We ran r2SCAN with HSE06's shift on a-Se42Ge30Te28 (remark: a learned potential made the glass) and found that its refractive index at 1550 nm is 3.102.

When a-Ge50Te23S17Sn10 is calculated with r2SCAN with HSE06's shift (remark: a learned potential made the glass), the refractive index at 1550 nm is 4.625.

When amorphous Ge13Se65Te22 is calculated with r2SCAN with HSE06's shift (remark: a learned potential made the glass), the refractive index at 1550 nm is 2.911.

When a-Te60Si27Ge13 is calculated with r2SCAN with HSE06's shift (remark: a learned potential made the glass), the refractive index at 1550 nm is 3.214.